Simulation summary

DFT-r2SCAN gives intermetallic Mg2Pd3Cu3 (space group Pmmm) a states at the Fermi level of 0.21 per eV per atom.
DFT-r2SCAN predicts that CsLuMo2O8 (space group P-3m1) has a volume of 20.9 Å³ per atom.